- a-SiO$_{2}$ with a surface OH coverage of 4.1 per nm², reaction O-H* + Ru(tmm)(CO)3 → O-Ru(CO)3(tmm·H)* (Ru(tmm)(CO)3 = tricarbonyl(trimethylenemethane)ruthenium) at a full inhibitor layer of trimethoxy(phenyl)silane (bound by SiPh(OMe)3 + H* → SiC8H11O2* + CH4O; 2.1 per nm²), less one molecule per cell,, 1.45 nm² slab cell, gas phase at 10 Pa: transition-state theory on optB88-vdW//r²SCAN+rVV10 (remark: not checked against measurements; from a constrained structure, not a true saddle; one patch of a glass that a learned potential made; the reference layer relaxed to a lower form; the slab has a lower form; with estimated vibrations) Arrhenius E$_{a}$ of the reaction from the adsorbed state at 250 °C 1.48 eV, log10(k/s⁻¹) from the adsorbed state at 250 °C -2.3, log10 of the backward rate constant (s⁻¹) at 250 °C -0.2, log₁₀ of the forward reaction rate per surface site (s⁻¹) at 250 °C, back reaction ignored -7.3